Calculated properties

cubic VMnRu2 intermetallic [Fm-3m] by r2SCAN meta-GGA => K_0 239 GPa
trigonal NiZnAsBr [P3m1] by r²SCAN+rVV10 => volume 18.5 Å³ per atom
triclinic FeTa3O6F6 [P-1] by r2SCAN meta-GGA => volume 14.3 Å³ per atom
monoclinic copper nickel oxide Cu2NiO3 [C2] by r²SCAN+U => highest magnetic moment on any atom 1.65 Bohr magnetons, magnetization 0.00 T, energy change from FM to the most stable non-FM ordering -81 meV per magnetic atom
tetragonal potassium beryllium phosphide KBe4P3 [P4/mmm], (001) surface by r2SCAN meta-GGA (remark: may be polar) => surface formation energy 1.19 J/m²
hexagonal NiPd5 intermetallic [P-6m2] by r2SCAN meta-GGA (remark: the magnetic order is undecided) => net magnetic moment μ 0.47 μ_B/atom
monoclinic barium gallium molybdenum sulfide BaGa2MoS6 [P21] by r2SCAN meta-GGA => calculated band gap 0.48 eV
orthorhombic nickel vanadium oxide NiV2O4 [Imma] by r²SCAN+U => volume 10.6 Å³ per atom